RbKZnTe in F-43m, on the lattice of RbKHgTe by GGA-PBEsol → bulk modulus K 15 GPa
monoclinic Mo16AgAu in C2/m, no. 12 by PET-MAD-S 1.6 (machine-learned potential) → bulk modulus K 182 GPa
monoclinic V2Nb7 in C2/m, no. 12, pressurized to 2 GPa by GGA-PBEsol → bulk modulus K 189 GPa
tetragonal GaSnBi in I4mm, no. 107 by HSE → bulk modulus K 54 GPa
Ga3Al3P4As2 in P3m1 by HSE → bulk modulus K 84 GPa
HfRh6Au2 in Immm by PET-MAD-S 1.6 (machine-learned potential) → bulk modulus K 205 GPa
tetragonal Cs2ScCl5 in P4/mmm, no. 123 by PET-OMAD-S (machine-learned potential) → bulk modulus K 12 GPa
orthorhombic Ni2Rh2Al5Si3 in Fmm2, no. 42 by PET-OMat-S (machine-learned potential) → bulk modulus K 129 GPa